We ran ωB97X-D3(BJ) on gaseous CF3CH2OH⁺ (doublet, cation of: 2,2,2-trifluoroethanol) and found that its Hirshfeld charge on the OH group is 0.23 e, its Hirshfeld charge on the CH2 group is 0.36 e, its Hirshfeld charge on the C atom that bears no H is 0.32 e, its Hirshfeld charge on each F atom is 0.03 e, its Hirshfeld spin population on the OH group is 0.26 and its Hirshfeld spin population on the CH2 group is 0.24.

When gaseous C2F5CH2OH⁺ (doublet, cation of: 2,2,3,3,3-pentafluoro-1-propanol) is calculated with ωB97X-D3(BJ), the Hirshfeld charge on the OH group is 0.22 e, the Hirshfeld charge on the CH2 group is 0.35 e, the least positive Hirshfeld charge on one C atom that bears no H is 0.20 e, the most positive Hirshfeld charge on one C atom that bears no H is 0.23 e, the least positive Hirshfeld charge on one F atom is -0.03 e and the most positive Hirshfeld charge on one F atom is 0.04 e.

When gaseous NH2OH (name: hydroxylamine) is calculated with ωB97X-D3(BJ), the Hirshfeld charge on the OH group is -0.05 e and the Hirshfeld charge on the NH2 group is 0.05 e.